First-principles data

rhombohedral sodium lutetium selenide NaLuSe2 [R-3m]
functional: HSEsol
calculated min. direct gap: 3.85 eV
density ρ: 6.13 g/cc
formation energy with respect to competing phases: -147 meV atom⁻¹

scheelite-type silver(I) perrhenate
functional: HSE06 hybrid DFT
calculated min. direct gap: 3.56 eV

orthorhombic thallium lanthanum hafnium sulfide TlLaHf2S6 [Pmc2_1]
functional: HSE06 hybrid DFT
calculated min. direct gap: 1.83 eV

monoclinic palladium titanium fluoride PdTiF8 [C2]
functional: r2SCAN+rVV10
calculated min. direct gap: 1.87 eV

monoclinic PdSi2S5 [Cm]
functional: HSE06 hybrid DFT
calculated min. direct gap: 2.86 eV

trigonal manganese chromium oxide Mn3CrO8 [P-3m1]
functional: r2SCAN+rVV10
calculated min. direct gap: 0.25 eV

orthorhombic thallium lead oxide Tl2PbO2 [Pnma]
functional: HSE06 hybrid DFT
calculated min. direct gap: 0.86 eV

tetragonal potassium copper oxide KCu3O4 [P4/mmm]
functional: HSE06 hybrid DFT
calculated min. direct gap: 2.85 eV

monoclinic CuIrTeSe3 [P2_1]
functional: HSE06 hybrid DFT
calculated min. direct gap: 0.50 eV

orthorhombic cadmium beryllium sulfide Cd3BeS4 [Cmcm]
functional: HSE06 hybrid DFT
calculated min. direct gap: 2.84 eV

RbAc2AgPo4 [Cmcm]
functional: HSE06 hybrid DFT
calculated min. direct gap: 1.84 eV

KCoF4 [Cmc21]
functional: HSE06 hybrid DFT
calculated min. direct gap: 4.21 eV